Computed values

## Sc2Al3BN6 [R3], on the lattice of Ga2Al3BN6
HSE06 results
calculated direct gap Eg,dir: 4.809 eV

## YPd5Al2 [I4/mmm]
BEEF-vdW results
mean atomic volume: 16.4 Å³ per atom

## La2Ag3Al [Fmmm], +6.75% shear strain between [001] and [010]
optB88-vdW results
DOS near EF (about ±0.4 eV): 0.822 states/eV per atom

## LaMnSbO6 [P312], at 9 GPa
HSE06 results
net magnetization: 0.33 μ_B/atom

## Mg2SiTe4 [I-42m]
PBEsol results
ΔHf: -0.44 eV per atom

## Au4TeSeS6 [P1], on the lattice of Ag4TeSeS6
HSE06 results
calculated direct gap Eg,dir: 1.839 eV
median photon energy of the optical transitions: 4.750 eV

## FeCoPt4Ni4 [P4mm]
PET-OMat-S (machine-learned potential) results
mean atomic volume: 13.0 Å³ per atom

## C20H12F2N4O4 [C2/c]
rVV10 results
calculated band gap: 1.44 eV